DFT results

[r²SCAN] Ge2 Hf1, (100)-oriented film, ≈8 Å thick, Ge → Si substitution at the outermost Ge sites: WF = 4.62 eV